Calculated properties

[r2SCAN+rVV10] KBa3US6 in R-3c: electric field gradient V_zz at K = -2.86 ×10²¹ V/m², EFG asymmetry (K) = 0.00, abs(C_Q) for K = 4.16 MHz, highest zero-field quadrupole resonance frequency of the K nuclei = 2.08 MHz, electric field gradient V_zz at Ba = -7.77 ×10²¹ V/m², EFG asymmetry (Ba) = 0.15
[r2SCAN+rVV10] KTlAl2I8 in R-3: electric field gradient V_zz at K = -0.49 ×10²¹ V/m², EFG asymmetry (K) = 0.00, abs(C_Q) for K = 0.718 MHz, highest zero-field quadrupole resonance frequency of the K nuclei = 0.359 MHz, electric field gradient V_zz at Tl = -0.29 ×10²¹ V/m², EFG asymmetry (Tl) = 0.00
[r2SCAN+rVV10] C6H11AlCl2O in P-1: electric field gradient V_zz at Al = 2.27 ×10²¹ V/m², EFG asymmetry (Al) = 0.04, abs(C_Q) for Al = 8.03 MHz, highest zero-field quadrupole resonance frequency of the Al nuclei = 2.41 MHz, electric field gradient V_zz at O = 12.8 ×10²¹ V/m², EFG asymmetry (O) = 0.71
[r2SCAN] Nb2V4Zn3C3 in C2/c: electric field gradient V_zz at Nb = 4.78 ×10²¹ V/m², EFG asymmetry (Nb) = 0.41, abs(C_Q) for Nb = 37.0 MHz, highest zero-field quadrupole resonance frequency of the Nb nuclei = 6.08 MHz
[r2SCAN] MoCr2MnAl2 in P4mm: electric field gradient V_zz at Mo = 1.50 ×10²¹ V/m², EFG asymmetry (Mo) = 0.00, abs(C_Q) for Mo = 0.799 MHz, highest zero-field quadrupole resonance frequency of the Mo nuclei = 0.240 MHz, electric field gradient V_zz at Mn = -0.76 ×10²¹ V/m², EFG asymmetry (Mn) = 0.00
[r2SCAN] MgGa2Bi in P4/mmm: electric field gradient V_zz at Mg = 1.07 ×10²¹ V/m², EFG asymmetry (Mg) = 0.00, abs(C_Q) for Mg = 5.15 MHz, highest zero-field quadrupole resonance frequency of the Mg nuclei = 1.54 MHz, electric field gradient V_zz at Ga = -2.54 ×10²¹ V/m², EFG asymmetry (Ga) = 0.45
[r2SCAN] MgGaSn2 in P4/mmm: electric field gradient V_zz at Mg = -0.04 ×10²¹ V/m², EFG asymmetry (Mg) = 0.00, abs(C_Q) for Mg = 0.194 MHz, highest zero-field quadrupole resonance frequency of the Mg nuclei = 0.058 MHz, electric field gradient V_zz at Ga = -1.12 ×10²¹ V/m², EFG asymmetry (Ga) = 0.00
[r2SCAN] Ir2PdZn4 in I4/mmm: electric field gradient V_zz at Pd = 7.01 ×10²¹ V/m², EFG asymmetry (Pd) = 0.00, abs(C_Q) for Pd = 112 MHz, highest zero-field quadrupole resonance frequency of the Pd nuclei = 33.5 MHz, electric field gradient V_zz at Zn = 8.98 ×10²¹ V/m², EFG asymmetry (Zn) = 0.46
[r2SCAN] V6CrRh in Cmmm: electric field gradient V_zz at Cr = 3.80 ×10²¹ V/m², EFG asymmetry (Cr) = 0.22, abs(C_Q) for Cr = 13.8 MHz, highest zero-field quadrupole resonance frequency of the Cr nuclei = 6.96 MHz, electric field gradient V_zz at Rh = -2.96 ×10²¹ V/m², EFG asymmetry (Rh) = 0.88
[r2SCAN+rVV10] C15H8O7S in P-1: electric field gradient V_zz at S = -8.19 ×10²¹ V/m², EFG asymmetry (S) = 0.66, abs(C_Q) for S = 13.7 MHz, highest zero-field quadrupole resonance frequency of the S nuclei = 7.34 MHz
[r2SCAN] TlBaVO4 in Pnma: electric field gradient V_zz at Tl = -3.62 ×10²¹ V/m², EFG asymmetry (Tl) = 0.29, electric field gradient V_zz at Ba = -14.1 ×10²¹ V/m², EFG asymmetry (Ba) = 0.60, abs(C_Q) for Ba = 80.5 MHz, highest zero-field quadrupole resonance frequency of the Ba nuclei = 42.6 MHz
[r2SCAN] RbLiPbF6 in P-31c: electric field gradient V_zz at Rb = -3.95 ×10²¹ V/m², EFG asymmetry (Rb) = 0.00, abs(C_Q) for Rb = 12.8 MHz, highest zero-field quadrupole resonance frequency of the Rb nuclei = 6.38 MHz, electric field gradient V_zz at Li = -0.048 ×10²¹ V/m², EFG asymmetry (Li) = 0.00